DFT results

B4LaMo3O12 (space group R32), temperature: 300 K by r2SCAN+U -> median free path (heat carriers) 8.1 nm, median speed (heat carriers) 2.5 km/s, median lifetime (heat carriers) 3.3 ps